DFT results

crystal	case	method	¹⁷O principal hyperfine coupling constant (smallest in magnitude) [MHz]	¹⁷O principal hyperfine coupling constant (middle by magnitude) [MHz]	principal component of A(¹⁷O) with the largest absolute value [MHz]	core contribution to the ¹⁷O Fermi contact term [MHz]
α-Al2O3	Ir on the Al site, charge +2, spin 1, about C1 symmetry, nucleus: O with 3 Al at 1.88 to 2.04 Å and 1 Ir at 1.95 Å, 1.95 Å from the atom with the most spin	HSE06	2.64	4.06	-18.9	5.18